First-principles data

Cu3AgZn2Si2Te8 [C2] by PET-OMAD-S (machine-learned potential) => formation energy -0.11 eV per atom
half-Heusler PbPtZr by RPA@r²SCAN => formation energy -0.82 eV per atom
CdCu4Sc [F-43m] by PBEsol => formation energy -0.25 eV per atom
Pb3ZnPt4Y2 [P-4m2] by mBEEF (remark: doubtful: it includes the strain energy of another functional's geometry) => formation energy -0.59 eV per atom
MoNb8 [I4/mmm] by PET-OMat-S (machine-learned potential) => formation energy -0.02 eV per atom
InAlS3 [Pm-3m] by SevenNet-0 (machine-learned potential) => formation energy -0.27 eV per atom
CaBeSbH [P3m1] by PBEsol+D3(BJ) => formation energy -0.64 eV per atom
Lu4FeZn3 [P4/mmm] by r²SCAN+rVV10 => formation energy -0.23 eV per atom
Mg6SSeTe4 [P3m1] by MS0 (remark: doubtful: it includes the strain energy of another functional's geometry) => formation energy -1.11 eV per atom
Ni7Ta [I4/mmm] by PET-OMat-S (machine-learned potential) => formation energy -0.16 eV per atom
InCoFeTi [F-43m] by PBEsol => formation energy -0.23 eV per atom
Al4Pt2WTi [Pmm2] by HSE06 (remark: doubtful: it includes the strain energy of another functional's geometry) => formation energy -0.55 eV per atom